Calculations on Ge2ZnO2BrCl (P-1) with rev-vdW-DF2 (remark: doubtful: two programs disagree under rev-vdW-DF2) yield a hole mass (harmonic mean over directions) of 1.411 m_e. With GGA-PBEsol, we obtain for monoclinic Al$_4$AsGa$_6$P$_8$Sb (Pm) a hole mass (harmonic mean over directions) of 0.219 m_e and an energy of mixing from Ga3Al2P4As and Ga3Al2P4Sb in the R3m structure of 1.309 meV/atom.